Formula  Symmetry  System  Functional  Remark  Result
4H-SiC  P63mc  Cr on Si's site, 4H polytype, charge +1, spin 1/2, on the hexagonal site of Si, about C1 symmetry, nucleus: Cr with 4 C at 1.89 to 1.90 Å, part of the defect and with the most spin  DD-PBE0 on HSE06 geometries  transition-metal guests' couplings missed their lab check; the orbital term is left out, and may be large  isotropic ⁵³Cr hyperfine coupling constant 16.5 MHz; axial part (A∥ − A_iso)/2 of the ⁵³Cr hyperfine tensor 19.3 MHz
zinc-blende GeSi  F-43m  Mn on Ge's site, ordered model, neutral, 3 unpaired electrons, 1e20 defects/cm³  HSE06 (partly with r2SCAN force constants) + T-matrix and Boltzmann transport  the same calculation in r2SCAN missed its lab check; leaves out scattering by the defect's spin or reorientation; rough, as its electronic state depends on the k-points; the real, disordered material conducts heat much less well  lattice contribution to the thermal conductivity at 200 K 40.8 W/(m·K); lattice contribution to the thermal conductivity at 400 K 26.7 W/(m·K); lattice contribution to the thermal conductivity at 600 K 21.1 W/(m·K)
Si(100)-(2×1), with one NH2 and one H on each dimer, and every NH2 on the same side of the row  -  Si atom (bonded to 2 H and 2 Cl, and to N of the surface) of intact adsorbed SiH2Cl2, coverage 0.85 per nm²  r2SCAN+rVV10  at best metastable, as a reacted form is lower  bond length d(Si-H) 1.48 Å; length of the shortest silicon–chlorine bond 2.08 Å; longest Si–Cl bond length 2.18 Å; Si–N bond length to the surface 2.11 Å; height along the surface normal, measured from the adsorbate-free slab's topmost heavy atom 0.8 Å
decomposition of adsorbed RuH₂(PF₃)₃ to adsorbed RuH₂(PF₃)₂ and adsorbed PF₃ on the Ru(0001) surface  -  -  harmonic transition-state theory on r2SCAN+rVV10//rev-vdW-DF2  the same calculation in rev-vdW-DF2 missed its lab check on barriers; a ligand is bound by another atom than usual; an earlier saddle may be higher  log10 kb (s⁻¹ per site, unit coverages) at 300 °C 7.3
model SiOCH: methylated a-SiO₂, 2.8 Si-CH₃ nm⁻², 1.4 OH nm⁻²  -  reaction O-H* + SiH3Cl → O-SiH2Cl* + H2, A = 1.45 nm², P = 10 Pa  transition-state theory on r2SCAN+rVV10  this method missed its lab check on sticking probabilities; one patch of a glass that a learned potential made; the slab may have a lower form; with estimated vibrations  base-10 logarithm of the Arrhenius A factor for reaction from the adsorbed precursor state in s⁻¹ at 250 °C 11.5; log10 of the rate constant from the adsorbed state in s⁻¹ at 250 °C -1.8
otherwise H-passivated Si(001)-2×1 surface  -  reaction SiH2Cl2(g) → SiH2Cl* + Cl* (dissociative adsorption; SiH2Cl goes to the As atom and Cl to the Si atom) at the two atoms of one dimer (bare Si and bare As), slab model with a 2.36 nm² lateral cell  transition-state theory on r2SCAN+rVV10  this method missed its lab check on barriers; a barrierless path may exist; a lower path may exist  decadic logarithm of the rate per available site in 1/s, from the gas phase over the barrier, at 1 Torr and 400 °C -2.0; decadic logarithm of the rate per available site in 1/s, from the gas phase over the barrier, at 1 Torr and 600 °C -1.2; decadic logarithm of the rate per available site in 1/s, from the gas phase over the barrier, at 1 Torr and 800 °C -0.6; decadic logarithm of the rate per available site in 1/s, from the gas phase over the barrier, at 1 Torr and 1000 °C -0.2; common logarithm of the rate constant in s⁻¹ for the adsorbed reactant to cross the barrier at 400 °C 7.0; common logarithm of the rate constant in s⁻¹ for the adsorbed reactant to cross the barrier at 600 °C 8.1
amorphous InGaZnO₄  -  O atom (bonded to 1 In, 1 Ga and 1 Zn at 1.80 to 2.07 Å), defect-free, melt-quenched sample 8  r2SCAN with semicore states  such values missed their lab check; a learned potential made the glass  ¹⁷O quadrupolar coupling constant C_Q 5.45 MHz
interstitially dissolved B at the [11̄0] symmetric tilt Σ3 (112) grain boundary in CsCl-type RuAl  -  0.87 nm² per solute atom  r²SCAN  not checked against measurements; the host has moments that may be an artifact  solute-induced change in the work of separation per solute atom in the Rice-Wang model, lowest-energy site on either fracture surface (negative = embrittling) -0.42 eV; change in ideal work of separation per area, solute in its most stable free-surface site on either side -0.08 J/m2; E(solute at its most stable site on either fracture surface) − E(solute on an interstitial site in bulk RuAl) -1.77 eV
slab model of the orthorhombic Pca21 HfO₂ (111) surface (free-standing, 5 cation layers)  -  [001] polar axis, 1×2 in-plane cell, 3 OH⁻ per 90 Å² cell bound to the positive side, each balanced by one H⁺ bound to the negative side  r2SCAN+rVV10  not checked against measurements  average nearest-neighbour bond length in cation plane 1 starting from the polarisation's positive face 2.122 Å; average nearest-neighbour bond length in cation plane 2 starting from the polarisation's positive face 2.152 Å; average nearest-neighbour bond length in cation plane 3 starting from the polarisation's positive face 2.132 Å; average nearest-neighbour bond length in cation plane 4 starting from the polarisation's positive face 2.130 Å; average nearest-neighbour bond length in cation plane 5 starting from the polarisation's positive face 2.110 Å
dissociation of adsorbed cyclo[CH(SiH)CHCHCHCH] into adsorbed Cp and SiH on the Si-terminated C49-TiSi₂(021) surface (lattice parameters a < c < b)  -  -  RPBE//rev-vdW-DF2  -  forward activation barrier from the adsorbed reactant 0.50 eV
Si₄O₅N₂/Si(001) stack  -  O atom (bonded to 2 Si at 1.64 Å with an angle of 176°; 1.0 Å from the defect's centre; 1.0 Å into the Si from the interface) at a Si vacancy (charge -2; 0.6 Å into the Si from the interface) in a stack  PBEsol ΔSCF on HSE06 geometries  atoms' shifts narrowly missed their lab check; one small model of the interface; atoms move off their sites; includes this model's interface dipole  core-level shift (CLS) of O 1s from its mean binding energy inside the pristine (defect-free) amorphous Si₄O₅N₂ -1.85 eV; ΔE_init(O 1s) relative to the mean binding energy inside defect-free a-Si₄O₅N₂ -0.71 eV; core-hole relaxation contribution to the O 1s chemical shift vs. the defect-free a-Si₄O₅N₂ interior average -1.14 eV
electron-impact ion-pair formation from gas-phase CuI₂ giving CuI⁺ and I⁻  -  -  ωB97M-V//ωB97X-D3(BJ)  not checked against measurements; the double hybrid and the other functionals disagree  minimum energy thermochemically required for the reaction at 0 K 7.30 eV
Ca₂Pd₃Sb₄  #139  relaxed using the r2SCAN functional  HSE  -  mean Fermi velocity vF 6.86 ×10⁵ m/s
amorphous In-Zn oxide (In:Zn = 1:3)  -  O atom (bonded to 1 In and 3 Zn; 3.70 Å from the defect) at an O vacancy holding two H (charge +2; as one H on metal and a hydroxyl; the missing O was bonded to 3 In and 1 Zn; nearest metals Zn at 2.1 Å, In at 2.1 Å, In at 2.2 Å, In at 2.7 Å and Zn at 2.8 Å)  r²SCAN  such values missed their lab check; a learned potential made the glass  ¹⁷O quadrupolar coupling constant C_Q 1.66 MHz; η (EFG) 0.35
a-InZnO (In:Zn = 5:1)  -  In atom (bonded to 5 O; 3.98 Å from the defect) at an O vacancy (charge 0; the missing O was bonded to 3 In; nearest metals In at 1.9 Å, In at 2.5 Å, In at 2.5 Å, In at 3.1 Å and In at 3.3 Å)  LAK on r2SCAN geometries  such values missed their lab check, which had only other elements; a learned potential made the glass; it may ionize in a larger cell  ¹¹⁵In quadrupolar coupling constant C_Q 117 MHz
2H-WS₂ (P63/mmc) with a substitutional As_S density of 5.7×10²⁰ cm⁻³ (1.56% of the S sublattice)  -  bulk layered material, ordered neutral dopants, lattice constants fixed at pristine r2SCAN+rVV10 values, SOC neglected  TASK on r2SCAN+rVV10 geometries  not checked against measurements  shift of the valence band maximum on doping, referenced to the host atomic cores 0.068 eV; retained spectral weight at the valence band maximum (VBM) 97 %; arsenic character of the valence band edge 1.5 %; doping-induced conduction band edge shift (aligned at the host cores) 0.014 eV; spectral weight retained by the conduction band edge 97 %; As contribution to the conduction band minimum 0.2 %
gas-phase dissociative electron attachment e⁻ + SiHMe2 → SiHMe + CH3⁻  -  -  ωB97M-V//ωB97X-D3(BJ)  not checked against measurements  minimum energy thermochemically required for the reaction at 0 K 2.58 eV
an isolated pair of neutral Zn and Xe atoms  -  lowest electronic state found, classical scattering by the repulsive part of the potential, by centre-of-mass energy  scalar-relativistic ωB97M-V  not checked against measurements  transport cross-section σtr at E = 100 eV 4.66 Å²; transport cross-section σtr at E = 300 eV 2.91 Å²; transport cross-section σtr at E = 1000 eV 1.63 Å²; transport cross-section σtr at E = 3000 eV 0.856 Å²
bare Pt(111)  -  reaction BuPO3H2 → O2P(OH)Bu* + H* (by O-H scission; BuPO3H2 = butylphosphonic acid), 1.07 nm² cell, gas at 10 Pa  transition-state theory on optB88-vdW//r2SCAN+rVV10  r2SCAN+rVV10 missed its lab check on sticking probabilities; assumes that the H is carried off; its electronic state is in doubt  base-10 logarithm of the per-site net rate in s⁻¹ at 150 °C, assuming no competing reactions 4.3; base-10 logarithm of the per-site net rate in s⁻¹ at 250 °C, assuming no competing reactions 4.3; base-10 logarithm of the per-site net rate in s⁻¹ at 350 °C, assuming no competing reactions 4.0; base-10 logarithm of the per-site net rate in s⁻¹ at 450 °C, assuming no competing reactions 3.5
initially bare Pd(110), after adsorbing 7.0 Cl per nm²  -  reaction Cl(g) → Cl(surface), 0.86 nm² cell  rev-vdW-DF2//r2SCAN+rVV10  r2SCAN+rVV10 missed its lab check; its electronic state is in doubt; r2SCAN+rVV10's magnetism here may be an artefact  mean ΔE_rxn from zero up to this coverage -3.18 eV
rutile MgF₂  #136  Sn at the Mg position  HSE  a charge may not be stable  spectral width of the emission at T = 300 K (e⁻ capture, initial q = +1) 0.96 eV
N in the asymmetric 52.2° Σ75 (3 4̄ 0)/(2 1̄1 10) boundary of a bcc Mo bicrystal  -  lowest configuration found in the search, areal density 1.34 solute atoms/nm²  r²SCAN  -  smallest distance between an nitrogen atom and any molybdenum atom 2.03 Å; mean Bader charge on solute N -1.48 e; ⟨V_Voronoi⟩ of solute N 11.3 Å³
SiCl₃F* → SiCl₃* + F* on the Si-terminated NbSi₂(101̄2) surface  -  -  optB88-vdW//rev-vdW-DF2  the same calculation in rev-vdW-DF2 missed its lab check; the saddle is mainly another motion than the bond's breaking  forward activation barrier from the adsorbed reactant 0.64 eV; transition-state energy relative to the gas-phase reactant 0.14 eV
the gas-phase insertion Ti(CH3)Cl3 + SiH2 → Ti(SiH2Cl)(CH3)Cl2  -  -  r2SCAN-D4//ωB97X-D3(BJ)  the same calculation in ωB97M-V missed its lab check on activation energies  enthalpy of the singlet transition state for step 2 of 2 relative to the separated reactants at 298 K -138.7 kJ mol⁻¹
aqueous oxidation of the Si-Si bond of Si(SiH3)(OH)2-SiH3 (a cluster model of silicon) by peracetic acid with HF  -  extra explicit H2O: 3, etchant: 1 M and preassociated, oxidation: multistep  LC-ωPBE-D3(BJ)/SMD//B3LYP-D4  this method missed its lab check  G(reactant complex) − G(separated reactants) at 25 °C 12.9 kJ mol⁻¹; Gibbs free energy of the first transition state (Si-O bond formation and H transfer) relative to the separated reactants at 25 °C 67.4 kJ mol⁻¹; ΔGIM relative to the sum of the isolated reactants (adduct intermediate, T = 25 °C) 64.4 kJ mol⁻¹; G(TS2) − G(separated reactants) at 25 °C (TS2: Si–O formation, Si–Si and O–O cleavage, 3 H transfers) 92.0 kJ mol⁻¹; relative free energy of the product complex (PC) at 25 °C, with the sum of the isolated reactants set to zero -529.2 kJ mol⁻¹
reaction Rh(C2H4)2(acac)(g) + 9 O2(g) → Rh(s) + 9 CO2(g) + 11/2 H2(g) + 2 H2O(g)  -  acac: acetylacetonate  r2SCAN+rVV10//rev-vdW-DF2  this method missed its lab check, putting depositions too far uphill  reaction energy (electronic) -34.94 eV; reaction Gibbs energy at 200 °C with all gaseous species at partial pressures of 1 bar -39.32 eV; reaction Gibbs energy at 300 °C with all gaseous species at partial pressures of 1 bar -40.07 eV; reaction Gibbs energy at 400 °C with all gaseous species at partial pressures of 1 bar -40.83 eV
2H-MoTe₂ (P63/mmc) with a substitutional As_Te density of 5.4×10²⁰ cm⁻³ (2.08% of the Te sublattice)  -  bulk layered material, ordered neutral dopants, lattice constants fixed at pristine r2SCAN+rVV10 values, SOC neglected  LAK on r2SCAN+rVV10 geometries  not checked against measurements  dopant-induced shift ΔE of the lowest-lying sublevel of the minority-spin valence-band edge -0.300 eV; VBM spectral weight in the lowest of its split levels (minority spin) 22 %; energy shift on doping of the second-lowest component of the split valence band maximum in the minority-spin channel 0.176 eV; spectral weight of the second-lowest minority-spin level derived from the valence-band edge 77 %
isolated neutral He–O diatomic system  -  lowest-lying state found, measured from the free-atom dissociation limit  scalar-relativistic LDA  not checked against measurements  pair interaction energy at an interatomic distance of 0.6 Å 15.96 eV; pair interaction energy at an interatomic distance of 0.7 Å 7.381 eV; pair interaction energy at an interatomic distance of 0.8 Å 3.610 eV; pair interaction energy at an interatomic distance of 0.9 Å 2.034 eV; pair interaction energy at an interatomic distance of 1 Å 1.448 eV; pair interaction energy at an interatomic distance of 1.1 Å 1.309 eV
the gas-phase dissociation MoO2(Me-amd) → MoO(Me-amd) + O  -  Me-amd: N,N'-dimethylacetamidinato  PBE0-D3(BJ)//ωB97X-D3(BJ)  not checked against measurements  bond strength (BDE, 0 K) 6.70 eV
gaseous Fe(O2CH)2  -  name: bis(formato)iron  ωB97M-V//ωB97X-D3(BJ)  -  Fe 3d contribution to the orbital occupied by the extra electron in the rearranged anion 52 %; Fe 4s contribution to the orbital occupied by the extra electron in the rearranged anion 44 %; RMS radius of the excess-electron orbital in the rearranged anion 1.5 Å
Al(N(CH₃)₂)* + H* → Al* + HN(CH₃)₂* on Al/Rh-terminated RhAl(110)  -  -  rev-vdW-DF2  this method puts whole depositions too far uphill  reaction energy for separately adsorbed reactants and products 0.73 eV
surface-bound MoO₂Cl on (101̄1)-oriented hexagonal MoSi₂ with silicon termination  -  -  detailed balance with unit sticking on r2SCAN+rVV10//rev-vdW-DF2  the same calculation in rev-vdW-DF2 missed its lab check on binding energies  log10 of the desorption rate constant in s⁻¹ at 200 °C -34.6; log10 of the desorption rate constant in s⁻¹ at 300 °C -25.3; log10 of the desorption rate constant in s⁻¹ at 400 °C -18.8